First-principles data

triclinic LiPrW2O8 (space group #2) was studied in r2SCAN (remark: 4f moments left out), where its net spin moment equals 0.00 μ_B/atom.
tetragonal Li3PS4 (space group #121) was studied in r²SCAN+rVV10, where its atomic volume equals 19.2 Å³/atom.